Simulation summary

Task: estimate the LDA result for the AlGeSc (100) surface [C2/m, no. 12] (12.3 Å thick).
Answer: density of electronic states g(E) within roughly 0.2 eV on either side of the Fermi level 0.605 states/eV per atom

Q: What does PBEsol give for neutral antisite Au on the Ge sublattice in Au2CaGaGe [P4/nmm, no. 129] (cell size N_atoms = 30)?
A: The density of electronic states g(E) within roughly 0.4 eV on either side of the Fermi level is 0.416 states/eV per atom.

Task: estimate the r2SCAN result for the Cr2RuV3 (101) surface [P4/mmm, no. 123] (5.5 Å thick).
Answer: workfunction 3.96 eV

Task: estimate the HSE06 result for the BIr (100) surface [P4/nmm, no. 129] (8.5 Å thick).
Answer: workfunction 5.21 eV

Q: What does r2SCAN+SOC give for the CdHg2MgTe4 (11-20) surface [R3m, no. 160] (6.9 Å thick) (remark: doubtful: it includes the strain energy of another functional's geometry)?
A: The surface energy per unit area is 0.25 J/m^2.

Task: estimate the PBEsol result for the NTiZr2 (10-10) surface [P6_3/mmc, no. 194] (11.0 Å thick).
Answer: surface energy per unit area 2.15 J/m^2

Q: What does MN15 give for Ag2C2CaO6 [R-3, no. 148]?
A: The calculated largest gap near EF is 5.343 eV and the calculated HOMO-LUMO gap is 5.343 eV.

Task: estimate the LDA result for the Ir2SnU2 (100) surface [P4/mbm, no. 127] (3.8 Å thick).
Answer: net spin moment 0.67 Bohr magnetons per atom